Calculated properties

compound, symmetry, system, functional, remark, result
4H-silicon carbide, No. 186, "phosphorus replacing silicon paired with vanadium replacing silicon, 4H polytype, charge 0, spin 1, on the quasi-cubic site of Si and the quasi-cubic site of Si, about C1 symmetry, nucleus: P with 4 C at 1.76 to 1.83 Å, part of the defect, 3.11 Å from the atom with the most spin", HSE06, the isotropic part lacks core polarization, principal ³¹P hyperfine value (smallest in size) 43.3 MHz; principal ³¹P hyperfine value (middle in size) 43.6 MHz; principal ³¹P hyperfine value (largest in size) 50.7 MHz
the reaction H2O* → OH* + H* on Mo(110) precovered with 12.5 CO per nm², -, 1.12 nm² cell, optB88-vdW//rev-vdW-DF2, the same calculation in rev-vdW-DF2 missed its lab check on clean surfaces' barriers, "activation barrier from the adsorbed reactant 0.71 eV; reverse activation barrier from the separately adsorbed products 1.58 eV; energy of the transition state less that on the clean surface, both relative to the gas 0.68 eV"